Computed values

PBE+U predicts that europium indium gallium oxide (Eu2InGaO5) (Ima2, orthorhombic) has a largest spin moment on one atom of 6.730 μB. DFT-PBEsol gives hafnium tantalum niobium carbide (HfTaNbC3) (P3m1, trigonal) a density of states within about 0.2 eV of the Fermi level of 0.278 states/eV per atom.